Simulation summary

BLYP run on CoMnO5Sr2 (P4/mmm), uniaxially strained by +2.4% along [001] finished: net moment = 0.61 μB/atom